formula & space group & case & theory & volume [Å³ per atom] \\
\hline
TaCo₄Al₅ & P4/mmm, no. 123 & +0.5% (001) biaxial strain & vdW-DF2 & 13.2 \\
CoNi₂Pd & P4/mmm, no. 123 & -2% (001) biaxial strain & EAM (force field) & 12.0 \\
TiNi4Si5 & P4/mmm & - & GGA-PBEsol & 11.6 \\
InCoS₂ & R-3m, no. 166 & - & LDA & 17.8 \\